Calculated properties

free-standing monolayer 1T-SnS2 by HSE06 (remark: such values missed their lab check) -> valence band maximum relative to the vacuum level -7.44 eV
free-standing monolayer WSe2 (2H) under 2% biaxial compression by r2SCAN+rVV10+SOC (remark: such values missed their lab check) -> valence band maximum relative to the vacuum level -5.03 eV
free-standing monolayer MoS2 (2H) under 2% biaxial tension by r2SCAN+rVV10+SOC (remark: such values missed their lab check) -> valence band maximum relative to the vacuum level -6.01 eV
dried amorphous SiO2, with strained, exposed Si and 1.4 free OH per nm² by HSE06//r2SCAN+rVV10 (remark: one small patch, and a learned potential made the glass; the surface is metastable, as it has a lower form; a thin slab's edges, which may be those of its other face) -> valence band maximum relative to the vacuum level -8.93 eV, conduction band minimum relative to the vacuum level -2.01 eV
bare AlN(10-10) by r2SCAN+rVV10 (remark: a thin slab's edges, which may be those of its other face) -> valence band maximum relative to the vacuum level -5.82 eV, conduction band minimum relative to the vacuum level -2.67 eV
GaN(10-10), with one NH2 on each top Ga and one H on each top N by r2SCAN+rVV10 (remark: a thin slab's edges, which may be those of its other face) -> valence band maximum relative to the vacuum level -5.07 eV, conduction band minimum relative to the vacuum level -2.48 eV
free-standing monolayer 2H-WTe2 by r2SCAN+rVV10+SOC (remark: such values missed their lab check) -> valence band maximum relative to the vacuum level -4.59 eV
amorphous Ta2O5 with 4.7 OH per nm² by HSE06//r2SCAN+rVV10 (remark: one small patch, and a learned potential made the glass; the surface is metastable, as it has a lower form; a thin slab's edges, which may be those of its other face) -> valence band maximum relative to the vacuum level -7.40 eV, conduction band minimum relative to the vacuum level -2.55 eV
bare anatase TiO2(101) by r2SCAN+rVV10 (remark: a thin slab's edges, which may be those of its other face) -> valence band maximum relative to the vacuum level -7.73 eV, conduction band minimum relative to the vacuum level -4.96 eV
bare Cu2O(111) by HSE06//r2SCAN+rVV10 (remark: the surface is metastable, as it has a lower form; a thin slab's edges, which may be those of its other face) -> valence band maximum relative to the vacuum level -5.80 eV, conduction band minimum relative to the vacuum level -3.76 eV
bare monoclinic WO3(001) by r2SCAN+rVV10 (remark: a thin slab's edges, which may be those of its other face) -> valence band maximum relative to the vacuum level -8.24 eV, conduction band minimum relative to the vacuum level -6.90 eV
free-standing monolayer arsenene (buckled honeycomb) by HSE06 (remark: such values missed their lab check) -> valence band maximum relative to the vacuum level -5.86 eV
bare β-Ga2O3(010) by r2SCAN+rVV10 (remark: the surface is metastable, as it has a lower form; a thin slab's edges, which may be those of its other face) -> valence band maximum relative to the vacuum level -6.42 eV, conduction band minimum relative to the vacuum level -4.49 eV
aminated monoclinic HfO2(001), with 3.8 bridging NH2 and 3.8 bridging OH per nm² by r2SCAN+rVV10 (remark: the surface is metastable, as it has a lower form; a thin slab's edges, which may be those of its other face) -> valence band maximum relative to the vacuum level -5.90 eV, conduction band minimum relative to the vacuum level -1.75 eV
free-standing monolayer WS2 (2H) under 2% biaxial tension by r2SCAN+rVV10+SOC (remark: such values missed their lab check) -> valence band maximum relative to the vacuum level -5.79 eV
amorphous Si3N4 with 4.3 NH2 and 4.3 NH per nm² by r2SCAN+rVV10 (remark: one small patch, and a learned potential made the glass; the surface is metastable, as it has a lower form; a thin slab's edges, which may be those of its other face) -> valence band maximum relative to the vacuum level -4.50 eV
Si(111), with one F on each top Si atom by HSE06+D3(BJ)//r2SCAN+rVV10 (remark: an idealized termination; a thin slab's edges, which may be those of its other face) -> valence band maximum relative to the vacuum level -7.07 eV, conduction band minimum relative to the vacuum level -5.48 eV
hydroxylated monoclinic ZrO2(-111), with 4.5 bridging OH per nm² by r2SCAN+rVV10 (remark: a thin slab's edges, which may be those of its other face) -> valence band maximum relative to the vacuum level -6.50 eV, conduction band minimum relative to the vacuum level -2.13 eV
bare InAs(110) by r2SCAN+rVV10 (remark: a thin slab's edges, which may be those of its other face) -> valence band maximum relative to the vacuum level -5.11 eV, conduction band minimum relative to the vacuum level -4.15 eV